Simulation summary

| Formula | Symmetry | Theory | Density of states N(E) averaged over approximately EF ± 0.4 eV [states/eV per atom] |
|---|---|---|---|
| GeMoSiTaV2 | Pm, #6 | GGA-PBEsol | 0.601 |
| Ta4Te10Zr | R3m, #160 | N12 | 0.726 |